First-principles data

Q: What does r²SCAN give for the titanium–lithium complex (Ti_Hf–Liᵢ) in m-HfO₂ (lowest formation energy configuration for each q) (remark: not checked against measurements)?
A: The relaxation volume in charge state -1 with the Fermi level at the valence band maximum is 4.1 Å³ and the relaxation volume ΔV_rel of the -1 charge state, Fermi energy at the conduction band edge is 3.2 Å³.